an O vacancy near the interface of amorphous HfO2 on amorphous Al2O3, 4.1 Å into the amorphous HfO2 from interface 2, at a site bonded to 3 Hf by HSE06 (remark: one site in one model; the glass itself may hold the carrier; a lower structure may be missing; this method missed its lab check; includes rebonding) -> charge transition level above the a-HfO2 VBM for +2 → +1, at the fixed geometry of the initial charge state 5.54 eV, E(q = +1, geometry of q = +2) − E(q = +1, relaxed geometry) 0.75 eV, charge transition level above the a-HfO2 VBM for +1 → +2, at the fixed geometry of the initial charge state 3.53 eV, E(q = +2, geometry of q = +1) − E(q = +2, relaxed geometry) 1.26 eV, ΔQ (+2/+1) 7.3 amu^½ Å
interstitial H near the interface of amorphous HfO2 on amorphous SiO2, 0.8 Å into the amorphous SiO2 from interface 1, bonded to 1 O at charge +1, bonded to 1 Hf at charge -1 by HSE06 (remark: one site in one model; a metastable level; includes a wider rearrangement of the stack; the H stays a proton, with its electrons on the stack's own atoms; not converged with the cell's size; this method missed its lab check; includes rebonding) -> charge transition level above the a-HfO2 VBM for -1 → 0, at the fixed geometry of the initial charge state 0.03 eV, E(q = 0, geometry of q = -1) − E(q = 0, relaxed geometry) 2.42 eV, ΔQ (0/-1) 27.4 amu^½ Å